Calculated properties

Compound & Symmetry & Case & Functional & Result \\
\hline
Sc$_4$Co$_2$Cu (0001) surface & R$\bar{3}$m & 14.1 Å thin film & r²SCAN+rVV10 & near-Fermi-level density of states (DOS, window half-width ≈ 0.2 eV) 0.732 states/eV per atom \\
HfW$_2$TiO$_8$ (010) surface & Imm2 & 10.2 Å thin film & PBEsol & surface energy per unit area 0.96 J/m^2 \\